{"compound": "trigonal BaSr2S3", "space_group": "P-3m1, trigonal", "method": "GW (G0W0@PBE)", "computed minimum direct band gap [eV]": 4.047}
{"compound": "orthorhombic ordered Hf0.75Ti0.25O2", "space_group": "Pmm2, orthorhombic", "method": "rev-vdW-DF2", "computed minimum direct band gap [eV]": 2.756}